Task: estimate the r2SCAN+rVV10 result for Ti4O5 (I4/m).
Answer: atomic volume 9.9 Å3/atom

Task: estimate the DFT (r2SCAN) result for LiHCl2 (P-42_1m).
Answer: atomic volume 19.2 Å3/atom